Calculated properties

Compound; Space group; Case; Functional; Remark; Result
rutile O2Ti; #136; palladium-on-titanium substitution, charge +1, spin 1/2, about C1 symmetry, nucleus: Ti with 6 O at 1.82 to 2.19 Å, 2.19 Å from the atom with the most spin; DD-PBE0 on HSE06 geometries; "hardly checked against measurements for such a metal; a lower, rearranged state exists"; "isotropic ⁴⁷Ti hyperfine coupling a 1.78 MHz; axial ⁴⁷Ti hyperfine coupling b (A∥ = a + 2b) -0.10 MHz"
amorphous indium gallium zinc oxide with an atomic ratio of In:Ga:Zn = 2:1:2; -; "In atom (bonded to 6 O; 3.74 Å from the defect) at interstitial H (charge -1; as a hydroxyl; nearest metals In at 2.6 Å, Zn at 2.6 Å, Zn at 2.6 Å, In at 2.7 Å and In at 2.8 Å)"; LAK on r2SCAN geometries; "such values missed their lab check, which had only other elements; a learned potential made the glass; it may ionize in a larger cell; metals trap two of the electrons, and in HSE06 such forms are almost never as stable as charge +1"; quadrupole coupling C_Q of ¹¹⁵In -112 MHz
gas-phase conversion of HfCl4 to Hf(CH3S)Cl3 via protonolysis by CH3SH with release of HCl; -; -; ωB97X-D3(BJ); -; "reaction entropy at 298 K and 1 bar -5.5 J/(mol K); zero-point contribution to the reaction enthalpy -4.0 kJ/mol"
bare W(100); -; one impact of a neutral 25 eV He atom, incident along the normal, on a line that passes 1.81 Å from W at the top and 1.89 Å from W at the top, slab at 0 K, depths below the host's highest atom, negative above it; r2SCAN molecular dynamics; "the total energy wasn't well conserved; one trajectory, not a mean"; "kinetic energy of the projectile (at 0.4 fs) 24.94 eV; kinetic energy of the projectile (at 2.3 fs) 24.81 eV; kinetic energy of the projectile (at 4.1 fs) 24.49 eV; kinetic energy of the projectile (at 6 fs) 23.79 eV; kinetic energy of the projectile (at 8 fs) 22.24 eV; kinetic energy of the projectile (at 10 fs) 20.11 eV"